Computed values

PBEsol predicts that CuPt-ordered In₀.₅Ga₀.₅As (R3m) (+3.6% biaxial strain in the (0001) plane) has an E(ε) − E(0) of 24.15 meV atom⁻¹ and a mean in-plane normal stress in the tension-positive convention of 4.084 GPa.
PET-MAD-S 1.6 (machine-learned potential) gives PtGe2 (Pnnm) (+2% biaxial strain in the (001) plane) an E(ε) − E(0) of 7.910 meV atom⁻¹ and a mean in-plane normal stress in the tension-positive convention of 3.491 GPa.
PET-OMat-S (machine-learned potential) gives aluminum zirconium oxide (Al₂ZrO₅) (Cmcm) (+2% biaxial strain in the (001) plane) an E(ε) − E(0) of 7.822 meV atom⁻¹ and a mean in-plane normal stress in the tension-positive convention of 5.358 GPa.
MACE-MPA-0 (machine-learned potential) gives ordered Rb₀.₅Li₀.₅F (C2/c) (+0.8% uniaxial strain along [100]) an E(ε) − E(0) of 0.151 meV atom⁻¹ and a uniaxial stress (tension positive) of 0.355 GPa.
PBE predicts that ordered ZnS₀.₈₇₅Se₀.₁₂₅ (Pm) (+3% uniaxial strain along [010]) has an E(ε) − E(0) of 4.478 meV atom⁻¹ and a uniaxial stress (tension positive) of 2.439 GPa.
PET-OMat-S+D3(BJ) (machine-learned potential) predicts that delafossite copper indium oxide (-2% biaxial strain in the (0001) plane) has an E(ε) − E(0) of 6.365 meV atom⁻¹ and a mean in-plane normal stress in the tension-positive convention of -3.697 GPa.
PBEsol predicts that In₂GaAlS₅O (Cm) (-1.2% uniaxial strain along [010]) has an E(ε) − E(0) of 1.091 meV atom⁻¹ and a uniaxial stress (tension positive) of -1.480 GPa.
PET-OMAD-S (machine-learned potential) gives W3Ag (P2/m) (+3% biaxial strain in the (010) plane, other dimensions held) an E(ε) − E(0) of 48.36 meV atom⁻¹ and a mean in-plane normal stress in the tension-positive convention of 15.02 GPa.
PBE predicts that A15 Mo3Pt (Pm-3n) (+1% biaxial strain in the (111) plane) has an E(ε) − E(0) of 2.015 meV atom⁻¹ and a mean in-plane normal stress in the tension-positive convention of 2.214 GPa.
MACE-MPA-0 (machine-learned potential) gives calcium cobalt nickel arsenide (CaCoNiAs₂) (I4̄m2) (-2% biaxial strain in the (110) plane) an E(ε) − E(0) of 4.419 meV atom⁻¹ and a mean in-plane normal stress in the tension-positive convention of -2.246 GPa.
SevenNet-l3i5 (machine-learned potential) predicts that Mn3CoNi8 (P4/mmm) (+2.25% shear strain between [001] and [100]) has an E(ε) − E(0) of 1.939 meV atom⁻¹ and a stress in shear of 2.454 GPa.
MACE-MPA-0+D3(BJ) (machine-learned potential) predicts that GaAl₂B₂As₅ (Imm2) (-2% uniaxial strain along [100]) has an E(ε) − E(0) of 2.345 meV atom⁻¹ and a uniaxial stress (tension positive) of -1.967 GPa.
PBEsol gives Ga3Al2Sb5 (R3m) (+3% uniaxial strain along [1-100], other dimensions held) an E(ε) − E(0) of 7.219 meV atom⁻¹ and a uniaxial stress (tension positive) of 2.666 GPa.
rev-vdW-DF2 predicts that CdZnSeTe (Pmm2) (-2% biaxial strain in the (001) plane) has an E(ε) − E(0) of 3.642 meV atom⁻¹ and a mean in-plane normal stress in the tension-positive convention of -1.024 GPa.
SevenNet-0 (machine-learned potential) gives cobalt palladium nickel germanide (Co₂Pd₃Ni₃Ge₈) (Pm) (+1.6% biaxial strain in the (100) plane) an E(ε) − E(0) of 1.966 meV atom⁻¹ and a mean in-plane normal stress in the tension-positive convention of 1.369 GPa.
MACE-MPA-0 (machine-learned potential) predicts that zinc monoselenide (ZnSe) (R3m) (+1.5% biaxial strain in the (0001) plane) has an E(ε) − E(0) of 3.910 meV atom⁻¹ and a mean in-plane normal stress in the tension-positive convention of 1.717 GPa.
SCAN predicts that SnSi3 (R3m) (-3% uniaxial strain along [0001]) has an E(ε) − E(0) of 10.72 meV atom⁻¹ and a uniaxial stress (tension positive) of -4.856 GPa.
PET-OMAD-S (machine-learned potential) predicts that cesium telluride (Cs₂Te₃) (Cmc2₁) (+1.5% shear strain between [100] and [010]) has an E(ε) − E(0) of 0.211 meV atom⁻¹ and a stress in shear of 0.105 GPa.
PET-MAD-S 1.6 (machine-learned potential) gives cubic lanthanum aluminum oxide (-2.25% biaxial strain in the (001) plane, other dimensions held) an E(ε) − E(0) of 17.08 meV atom⁻¹ and a mean in-plane normal stress in the tension-positive convention of -12.02 GPa.
PET-MAD-S 1.6 (machine-learned potential) gives caesium lead iodide (CsPbI₃) (P4/mbm) (-3% biaxial strain in the (001) plane) an E(ε) − E(0) of 9.615 meV atom⁻¹ and a mean in-plane normal stress in the tension-positive convention of -1.167 GPa.
GFN1-xTB (tight binding) predicts that Ti4CN3 (C2/m) (+1.6% uniaxial strain along [100]) has an E(ε) − E(0) of 2.297 meV atom⁻¹ and a uniaxial stress (tension positive) of 4.673 GPa.
SevenNet-l3i5 (machine-learned potential) gives cobalt nickel oxide (CoNiO₂) (R3̄m) (-2.4% biaxial strain in the (11-20) plane) (remark: doubtful: it relaxed to a cell whose proportions differ from the given one's by over 8%) an E(ε) − E(0) of 8.054 meV atom⁻¹ and a mean in-plane normal stress in the tension-positive convention of -5.556 GPa.
PBEsol gives ordered Sn₀.₅Ge₀.₅Te (R3̄m) (+1.6% biaxial strain in the (0001) plane, other dimensions held) an E(ε) − E(0) of 4.914 meV atom⁻¹ and a mean in-plane normal stress in the tension-positive convention of 1.750 GPa.
PBE predicts that calcia (CaO) (+3% biaxial strain in the (001) plane) has an E(ε) − E(0) of 15.34 meV atom⁻¹ and a mean in-plane normal stress in the tension-positive convention of 5.579 GPa.